Simulation summary

According to DFT (r2SCAN), Sr3Mg2Au3Sn [Amm2] has a ħω_p (intraband, unscreened) of 3.11 eV, a smallest principal value of unscreened ħω_p of 2.08 eV, a lowest-energy plasmon of 9.75 eV, a Q_LSP (−ε′/ε″) at 633 nm of 0.49, a solar absorptance of an opaque sample of 38 % and a visible light transmittance of a 10 nm film of 36 %. At the DFT (r2SCAN) level, ZrRuIrGa [F-43m] shows a R at λ = 450 nm of 43 %, a R at λ = 550 nm of 52 %, a R at λ = 633 nm of 54 % and a R at λ = 650 nm of 54 %. At the DFT (r2SCAN) level, Ca2AgCoN2 [Pmmm] shows a m*_DOS (electrons) of 1.5 m0, a CB effective density of states at 300 K of 4.7e+19 cm^-3, a ΔE to next CB (same spin) of 0.16 eV, a hole effective mass of 0.38 m0, a density-of-states mass m_d* for holes of 0.38 m0 and a VB effective density of states at 300 K of 6e+18 cm^-3. According to DFT (r2SCAN), SrMgPtGa2 [Imm2] has an electric field gradient (EFG) V_zz at strontium nuclei of 5.58 ×10²¹ V/m², an asymmetry parameter of the electric field gradient at Sr of 0.32, a size of the Sr NMR quadrupolar coupling C_Q of 41.1 MHz, a highest Sr NQR frequency of 6.80 MHz, an electric field gradient (EFG) V_zz at magnesium nuclei of -1.01 ×10²¹ V/m² and an asymmetry parameter of the electric field gradient at Mg of 0.43.